DFT results

## regular C-C bond near the SiO₂/4H-SiC interface (polar faces, model 4), 1.1 Å deep in 4H-SiC, interface 1, Si-face (0001) 4H-SiC/SiO₂
r2SCAN results
remark: one site in one model; one charge is only metastable; the same calculation in HSE06 missed its lab check
Fermi level above the 4H-SiC VBM at which charge states 0 and -1 have equal formation energy: 3.75 eV